MgZnSe2 in P-4m2, Ag on Mg's site, an ordered alloy by DFT-HSE06 => Ag–Se nearest-neighbour bond length for charge +1 2.57 Å, Δr(Ag) from the lattice site, q = +1 0.01 Å, Ag–Se nearest-neighbour bond length for charge -1 2.60 Å, Δr(Ag) from the lattice site, q = -1 0.01 Å
MgZn7Se8 in F-43m, Ag on Zn's site, an ordered alloy, on the 4b site with 4 Se neighbours at a mean 2.47 Å by DFT-HSE06 => Ag–Se nearest-neighbour bond length for charge 0 2.57 Å, Δr(Ag) from the lattice site, q = 0 0.01 Å, Ag–Se nearest-neighbour bond length for charge -1 2.58 Å, Δr(Ag) from the lattice site, q = -1 0.04 Å